HSE06 gives a Mn-on-Zr substitution (Mn_Zr) in monoclinic zirconium(IV) oxide in P21/c, No. 14 (charge +1, spin 2, about C1 symmetry, nucleus: Zr with 7 O at 2.04 to 2.28 Å, 3.14 Å from the atom with the most spin) (remark: hardly checked against measurements for such a metal; the isotropic part lacks core polarization) an anisotropic component (A∥ − A_iso)/2 of the ⁹¹Zr hyperfine tensor of -0.50 MHz.
r²SCAN on HSE06 geometries gives a Sr–La defect pair (Sr_Hf–La_Zr) in hafnium zirconate (HfZrO4) in Pc, No. 7 (polar orthorhombic phase, Hf and Zr in alternate (001) planes, charge 0, spin 1/2, about C1 symmetry, nucleus: Zr with 8 O at 2.03 to 2.59 Å, 2.2 Å from the atom with the most spin) (remark: the defect's images may have set the spin's place; the isotropic part lacks core polarization; in a test radical the isotropic part was over 25% off the all-electron value) an anisotropic component (A∥ − A_iso)/2 of the ⁹¹Zr hyperfine tensor of 0.64 MHz.